Calculated properties

Compound  Case  Method  Remark  Migration barrier [eV]
the Al adatom on Al-terminated CsCl-type RhAl(111)  ideal cut, lowest-energy termination  DFT (PBEsol)  the same calculation in r2SCAN missed its lab check on pure metals' adatoms; this ideal face wouldn't be stable in equilibrium  0.93
β-Ga2O3  migration of the Cu interstitial, path: the lowest for long-range travel along one line, charge +2  HSE06 hybrid DFT  not checked against measurements  0.28